Simulation summary

Sc5Pd4Al [P4/mmm] was studied in MACE-MPA-0 (machine-learned potential), where its B0 equals 90 GPa. La5NO2Se2S2 [C2/m] was studied in SevenNet-0 (machine-learned potential), where its B0 equals 69 GPa. PdRhRu12 [P2/m] was studied in GGA-PBEsol, where its B0 equals 326 GPa. Within GGA-PBEsol, Pb3CdSeTe3 [Cm] is found to have a B0 of 47 GPa. Within GGA-PBEsol, WCoNi2 [I4/mmm] is found to have a B0 of 286 GPa. Within PET-OMat-S (machine-learned potential), Ag2SiS3 [Cmc21] is found to have a B0 of 53 GPa. PoBiBr [P3m1] was studied in rVV10, where its B0 equals 28 GPa. NaMg2AlSe2S2 [Fmm2] was studied in r²SCAN, where its B0 equals 46 GPa. Within GGA-PBEsol, W3Si5Ge [C2] is found to have a B0 of 227 GPa. Ta2V2C3 [C2/m] was studied in GGA-PBEsol, where its B0 equals 252 GPa. HgZn2O3 [Fdd2] was studied in GGA-PBEsol, where its B0 equals 123 GPa. Within MACE-MPA-0 (machine-learned potential), BaNbRhAs2 [I-4m2] is found to have a B0 of 80 GPa. MoTlOCl4 [C2] was studied in rVV10, where its B0 equals 21 GPa. Within GGA-PBEsol, Co2Pt2Ni3 [C2/m] is found to have a B0 of 245 GPa. Mn2Co4Au2N [I4/mmm] was studied in SevenNet-l3i5 (machine-learned potential), where its B0 equals 138 GPa. SrAu2SiSe4 [I222] was studied in GGA-PBEsol, where its B0 equals 32 GPa. Within GGA-PBEsol, BaSrScTiO6 [F-43m] is found to have a B0 of 154 GPa. Rb2Pt3Se4 [Fmmm] was studied in GGA-PBEsol, where its B0 equals 22 GPa. Within PET-OMat-S (machine-learned potential), ScTa4Fe5 [P4/mmm] is found to have a B0 of 181 GPa. HfZr3Se6 [R3] was studied in PET-MAD-S 1.6 (machine-learned potential), where its B0 equals 67 GPa. ScFe2GeC [Cmcm] was studied in SevenNet-l3i5 (machine-learned potential), where its B0 equals 133 GPa. Within PET-MAD-S 1.6+D3(BJ) (machine-learned potential), SrIn2N2 [P63/mmc] is found to have a B0 of 97 GPa. AgCu9 [P4/mmm] was studied in GGA-PBEsol, where its B0 equals 161 GPa. Within PET-OMat-S (machine-learned potential), Nb2C [Pnma] is found to have a B0 of 226 GPa. Within GGA-PBEsol, AuCu3Sn2Bi2 [P3m1] is found to have a B0 of 88 GPa. Pd5Ni [C2/m] was studied in GGA-PBEsol, where its B0 equals 204 GPa. Within GGA-PBEsol, AgPdZnSi2 [C2] is found to have a B0 of 113 GPa. PtAu [Pmmn] was studied in GGA-PBEsol, where its B0 equals 224 GPa. Within r²SCAN, Ta3Nb3Mo2 [R-3m] is found to have a B0 of 207 GPa. Pt3Cu2Al2 [R3m] was studied in EAM (force field) (remark: doubtful: it relaxed to a cell whose proportions differ from the given one's by over 8%), where its B0 equals 151 GPa. Within GGA-PBEsol, BaSrZrTiO6 [F-43m] is found to have a B0 of 173 GPa. BaMgO2 [Pnma] was studied in rigid-ion Morse (force field), where its B0 equals 80 GPa.